| Formula | Space group | Method | Remark | Result |
|---|---|---|---|---|
| Li2CdGe | Fm-3m | HSE | - | calculated VBM–CBM gap 0.00 eV |
| Ti3TeS8 | R-3m | HSE | - | calculated smallest valence-to-conduction band separation at the same k-point 1.26 eV; calculated E_gap with SO coupling 0.97 eV; calculated smallest direct gap including spin–orbit coupling (SOC) 1.26 eV |
| CuHfZrS4 | Imma | r²SCAN | - | mean Cu Bader volume 13.9 Å³; mean Hf Bader volume 12.6 Å³; mean Zr Bader volume 12.9 Å³; mean S Bader volume 24.9 Å³ |
| PrZnSbO | P4/nmm | r²SCAN | - | Sb 5p PDOS per atom integrated over occupied states 4.4; antimony 5p band centre (filled states only, valence band top at zero) -2.73 eV; O 2p PDOS per atom integrated over occupied states 4.8; oxygen 2p band centre (filled states only, valence band top at zero) -4.38 eV |
| Y2RhSi2 | P4/mbm | r²SCAN | - | N(E_F) 0.47 per eV per atom |
| Ta3Nb4W4 | C2/m | r²SCAN | - | imaginary dielectric function ε_2 (interband only) at 0.5 eV 82; imaginary dielectric function ε_2 (interband only) at 0.75 eV 33; imaginary dielectric function ε_2 (interband only) at 1 eV 21; imaginary dielectric function ε_2 (interband only) at 1.25 eV 18; imaginary dielectric function ε_2 (interband only) at 1.5 eV 19; imaginary dielectric function ε_2 (interband only) at 2 eV 21 |
| Ag2SnSbTe4 | P2/m | r²SCAN+rVV10 | metallic, and in good metals electrons carry most of the heat | ratio of bulk modulus to shear modulus 2.38; longitudinal elastic wave velocity (v_l) 3.54 km/s; shear-wave speed c_s 1.84 km/s; average acoustic velocity 2.06 km/s; T_Debye 203 K; κ_L,min 0.44 W/m·K |
| CrCm2O6 | C2/c | r²SCAN shifted to the HSE06 gap | - | long-wavelength refractive index 2.35; high-frequency dielectric constant ε_∞ 5.52; 589 nm refractive index 2.51; birefringence in the long-wavelength limit 0.025; 589 nm birefringence 0.037; E_onset (direct absorption, α = 1/μm) 2.64 eV |